Calculated properties

[DFT-PBEsol] SrZr₃O₆ [R32]: cell volume per atom = 13.0 A^3/atom